First-principles data

formula  symmetry  theory  electron effective mass [m0]
CsNiO2  C2/m  r²SCAN+U  9.20